{"compound": "α-BaAl2Ge2", "method": "HSE06+SOC", "intrinsic carrier concentration at 300 K [cm^-3]": 3.8e+19, "intrinsic carrier concentration at 600 K [cm^-3]": 6.4e+19, "intrinsic carrier concentration at 900 K [cm^-3]": 1e+20}
{"compound": "Sr2Bi2O2Se3", "space_group": "C2/m", "method": "HSE06+SOC", "intrinsic carrier concentration at 600 K [cm^-3]": 4.2e+14, "intrinsic carrier concentration at 900 K [cm^-3]": 4.8e+16}
{"compound": "CdO", "space_group": "R3m", "method": "r2SCAN+SOC", "remark": "The undoped crystal's own electrons and holes change the coefficient by 10 μV/K or more up to 10¹⁹ per cm³ at 300 K, up to 10²⁰ at 600 K and up to 10²⁰ at 900 K, and the second set's often at heavier doping and lower temperature too. Those values, of which some even have their sign reversed, hang on the gap, and on giving electrons and holes the same relaxation time. r2SCAN usually makes a gap too narrow. HSE06 gives these bands a gap of 1.05 eV", "intrinsic carrier concentration at 300 K [cm^-3]": 4.8e+17, "intrinsic carrier concentration at 600 K [cm^-3]": 4.7e+18, "intrinsic carrier concentration at 900 K [cm^-3]": 1.5e+19}
{"compound": "pyrite-type PdN2", "method": "r2SCAN+SOC", "remark": "The undoped crystal's own electrons and holes change the coefficient by 10 μV/K or more up to 10²⁰ per cm³ at 300 K, up to 10²¹ at 600 K and up to 10²¹ at 900 K, and the second set's often at heavier doping and lower temperature too. Those values hang on the gap, and on giving electrons and holes the same relaxation time. r2SCAN usually makes a gap too narrow. HSE06 gives these bands a gap of 0.16 eV", "intrinsic carrier concentration at 300 K [cm^-3]": 4.4e+19, "intrinsic carrier concentration at 600 K [cm^-3]": 1.9e+20, "intrinsic carrier concentration at 900 K [cm^-3]": 4.5e+20}
{"compound": "In2 S1 Se1", "space_group": "#156", "method": "HSE06+SOC", "intrinsic carrier concentration at 600 K [cm^-3]": 9.1e+14, "intrinsic carrier concentration at 900 K [cm^-3]": 5.8e+16}
{"compound": "TiFeRhAl", "space_group": "F-43m", "method": "HSE06+SOC", "intrinsic carrier concentration at 900 K [cm^-3]": 1.5e+17}
{"compound": "Ca1 O6 Sn1 Ti2", "space_group": "#38", "method": "r2SCAN+SOC", "intrinsic carrier concentration at 900 K [cm^-3]": 1.6e+15}
{"compound": "Li4 P2 Sr1", "space_group": "#166", "method": "HSE06+SOC", "intrinsic carrier concentration at 900 K [cm^-3]": 4.8e+15}
{"compound": "Ba4 O3", "space_group": "#215", "method": "r2SCAN+SOC", "remark": "The undoped crystal's own electrons and holes change the coefficient by 10 μV/K or more up to 10¹⁸ per cm³ at 300 K, up to 10¹⁹ at 600 K and up to 10²⁰ at 900 K, and the second set's often at heavier doping and lower temperature too. Those values, of which some even have their sign reversed, hang on the gap, and on giving electrons and holes the same relaxation time. r2SCAN usually makes a gap too narrow. HSE06 gives these bands a gap of 0.46 eV", "intrinsic carrier concentration at 300 K [cm^-3]": 9.8e+16, "intrinsic carrier concentration at 600 K [cm^-3]": 7.1e+18, "intrinsic carrier concentration at 900 K [cm^-3]": 4e+19}
{"compound": "As1 Se2 Te1", "space_group": "#1", "method": "r2SCAN+SOC", "remark": "The undoped crystal's own electrons and holes change the coefficient by 10 μV/K or more up to 10¹⁸ per cm³ at 900 K, and the second set's often at heavier doping and lower temperature too. Those values hang on the gap, and on giving electrons and holes the same relaxation time. r2SCAN usually makes a gap too narrow. HSE06 gives these bands a gap of 1.35 eV", "intrinsic carrier concentration at 600 K [cm^-3]": 1e+16, "intrinsic carrier concentration at 900 K [cm^-3]": 4.8e+17}
{"compound": "Cu1 Pb1 Tm1", "space_group": "#186", "method": "r2SCAN+SOC", "remark": "The undoped crystal's own electrons and holes change the coefficient by 10 μV/K or more up to 10²⁰ per cm³ at 300 K, up to 10²¹ at 600 K and up to 10²¹ at 900 K, and the second set's often at heavier doping and lower temperature too. Those values, of which some even have their sign reversed, hang on the overlap, and on giving electrons and holes the same relaxation time. r2SCAN can close a real gap. In the DFT code and without spin-orbit coupling, HSE06 gives these bands no gap", "intrinsic carrier concentration at 300 K [cm^-3]": 4.8e+20, "intrinsic carrier concentration at 600 K [cm^-3]": 5.1e+20, "intrinsic carrier concentration at 900 K [cm^-3]": 5.6e+20}
{"compound": "Ca6 O1 Si2", "space_group": "#225", "method": "HSE06+SOC", "intrinsic carrier concentration at 600 K [cm^-3]": 9.8e+16, "intrinsic carrier concentration at 900 K [cm^-3]": 2.1e+18}
{"compound": "Ba2 Bi1 In1 O6", "space_group": "#225", "method": "HSE06+SOC", "intrinsic carrier concentration at 600 K [cm^-3]": 9.9e+15, "intrinsic carrier concentration at 900 K [cm^-3]": 3.5e+17}
{"compound": "Ba1 Ca1 Si1", "space_group": "#62", "method": "r2SCAN+SOC", "remark": "The undoped crystal's own electrons and holes change the coefficient by 10 μV/K or more up to 10¹⁹ per cm³ at 600 K and up to 10²⁰ at 900 K, and the second set's often at heavier doping and lower temperature too. Those values, of which some even have their sign reversed, hang on the gap, and on giving electrons and holes the same relaxation time. r2SCAN usually makes a gap too narrow. HSE06 gives these bands a gap of 0.68 eV", "intrinsic carrier concentration at 300 K [cm^-3]": 3e+15, "intrinsic carrier concentration at 600 K [cm^-3]": 7.7e+17, "intrinsic carrier concentration at 900 K [cm^-3]": 8e+18}
{"compound": "Ag5 P1 S4 Te2", "space_group": "#38", "method": "HSE06+SOC", "intrinsic carrier concentration at 300 K [cm^-3]": 2e+18, "intrinsic carrier concentration at 600 K [cm^-3]": 2.3e+19, "intrinsic carrier concentration at 900 K [cm^-3]": 6.6e+19}
{"compound": "Ag1 In5 Te8", "space_group": "#111", "method": "r2SCAN+SOC", "remark": "The undoped crystal's own electrons and holes change the coefficient by 10 μV/K or more up to 10¹⁸ per cm³ at 600 K and up to 10¹⁹ at 900 K, and the second set's often at heavier doping and lower temperature too. Those values, of which some even have their sign reversed, hang on the gap, and on giving electrons and holes the same relaxation time. r2SCAN usually makes a gap too narrow. HSE06 gives these bands a gap of 0.90 eV", "intrinsic carrier concentration at 300 K [cm^-3]": 3.2e+13, "intrinsic carrier concentration at 600 K [cm^-3]": 5.8e+16, "intrinsic carrier concentration at 900 K [cm^-3]": 1.2e+18}